Calculated properties

gas-phase oxidative addition Ru(C2H5)Cp(CO) + HF → RuH(C2H5)CpF(CO) by transition-state theory with Eckart tunneling on ωB97M-V//ωB97X-D3(BJ) (remark: this method missed its lab check on rates; part of the path wasn't followed, so the barrier may be higher; may be far slower at low pressure) → log10 of the high-pressure-limit rate constant (cm³ molecule⁻¹ s⁻¹) at 100 °C -25.3, log10 of the high-pressure-limit rate constant (cm³ molecule⁻¹ s⁻¹) at 200 °C -22.7, log10 of the high-pressure-limit rate constant (cm³ molecule⁻¹ s⁻¹) at 300 °C -21.0, log10 of the high-pressure-limit rate constant (cm³ molecule⁻¹ s⁻¹) at 400 °C -19.7
the gas-phase abstraction Si(CH3)3(N(CH3)2) + O → Si(CH2)(CH3)2(N(CH3)2) + OH by transition-state theory with Eckart tunneling on PW6B95-D3(BJ)//ωB97X-D3(BJ) → log10 of the high-pressure-limit rate constant (cm³ molecule⁻¹ s⁻¹) at 100 °C -12.7, log10 of the high-pressure-limit rate constant (cm³ molecule⁻¹ s⁻¹) at 200 °C -12.6, log10 of the high-pressure-limit rate constant (cm³ molecule⁻¹ s⁻¹) at 300 °C -12.5, log10 of the high-pressure-limit rate constant (cm³ molecule⁻¹ s⁻¹) at 400 °C -12.4